Simulation summary

Cu₆LuO₈Br (space group Fm3̄m) was studied in r2SCAN, where its position of the reflectivity dip equals 570 nm and its reflectivity at the dip equals 25 %.
Sn₄Ag₃PtBa₂ (space group P4̄m2) was studied in r2SCAN, where its position of the reflectivity dip equals 530 nm and its reflectivity at the dip equals 40 %.
Ca2Au3In4Si2 (space group Cmmm) was studied in r2SCAN, where its position of the reflectivity dip equals 560 nm and its reflectivity at the dip equals 54 %.
Within r2SCAN, Ni₂HfSi₂ (space group I4/mmm) is found to have a position of the reflectivity dip of 480 nm and a reflectivity at the dip of 39 %.
Within r2SCAN, InTi₄AsN₂ (space group P6̄m2) is found to have a position of the reflectivity dip of 480 nm and a reflectivity at the dip of 48 %.
InAu₂Sr (space group R3̄m) was studied in r2SCAN, where its position of the reflectivity dip equals 440 nm and its reflectivity at the dip equals 31 %.
Within r2SCAN, SrMg4Ga (space group Cmcm) is found to have a position of the reflectivity dip of 740 nm and a reflectivity at the dip of 60 %.
Within r2SCAN, Y₈BSe₃S₄ (space group R3̄m) is found to have a position of the reflectivity dip of 400 nm and a reflectivity at the dip of 14 %.